Computed values

With r²SCAN+rVV10, we obtain for Na₄Ge₂Se₅ in P-1 a D_calc of 3.88 g/cm³, a ΔE vs. competing phases of -33 meV/atom and an atomization energy per atom of 3.33 eV atom⁻¹. Measurements on Na4Ge2Se5 (monoclinic) find a density of 3.77 g/cm³ (X-ray density).
With the study of adsorption in HSE06 (starting from r²SCAN+rVV10's structures), we obtain for a (010)-oriented BaLaCuTe₃ surface in Pnma a HSE06 adsorption energy of S of -0.36 eV.
With r²SCAN, we obtain for the (001) surface of CsCuS4 in P212121 a VBM depth below vacuum of 3.90 eV.
Calculations on TbO(NO3) in Aem2 with r²SCAN+rVV10 yield a D_calc of 5.45 g/cm³ and a ΔE vs. competing phases of 2 meV/atom.
With evGW0 from r²SCAN, we obtain for Mg₃Zr₂O₇ in I4/mmm a minimum vertical QP gap in eigenvalue-only self-consistent GW with fixed W (evGW0) of 3.31 eV.
With r²SCAN, we obtain for Fe2P-type Pt₂Ge an enthalpy of formation of -0.36 eV atom⁻¹.
Calculations on a (111)-oriented NiB surface in Cmcm with r²SCAN yield an E_ad (intact NH₃, r2SCAN) of -0.89 eV.
Calculations on SrAgP in P6₃/mmc with an optimally tuned hybrid with spin-orbit coupling yield a calculated band gap of 0.82 eV.
Calculations on a (0001)-oriented Sr₅Ta₄O₁₅ surface in P-3m1 with r²SCAN+rVV10 yield a VBM depth below vacuum of 5.30 eV.
With r²SCAN, we obtain for Sc₃SbO₆ in R-3 a B_0 of 163 GPa.
Calculations on Cd₂Zn₂Te₃Se in C2 with DD-r²SCANH with spin-orbit coupling yield an E_g^dir − E_g (DD-r2SCANH) of 0.00 eV.
Calculations on Hf5Pb3 in P63/mcm with r²SCAN yield an average volume per atom of 22.7 Å3/atom.
Calculations on a (100)-oriented Zr₄Ir₂N surface in Fd-3m with r²SCAN yield a workfunction of 3.44 eV.
Calculations on a (11-2)-oriented TiAs₂O₇ surface in C2/c with r²SCAN+rVV10 yield a surface energy per unit area of 1.07 J m⁻².
With r²SCAN, we obtain for a neutral vacancy on the N sublattice in Mg₄Ga₂N in I4₁/amd (N-rich chemical potentials) a defect formation enthalpy ΔH_f of 2.70 eV.
Calculations on stannite Cu₂HgGeTe₄ with HSEsol yield an average volume per atom of 27.8 Å3/atom.